DFT results

celestite (SrSO₄), (100) facet, outermost layer O, subsurface S, 2 O and Sr, from the bulk band edges by r2SCAN => ionization potential 9.38 eV
CuScW2O8 (P-1), (010) surface, ending in half a plane of Cu over O, from the bulk band edges by HSE06 => ionization potential 6.39 eV
Ba₄Cu₂O₇(001) slab (P2₁/c), outermost layer O, subsurface Ba, O and Cu, from the bulk band edges by r2SCAN => ionization potential 4.16 eV
Ag₃MnSc₃S₈(0001) slab (R3̄m), outermost layer a half-occupied layer of Ag, subsurface 4 S, from the bulk band edges by HSE06 => ionization potential 4.84 eV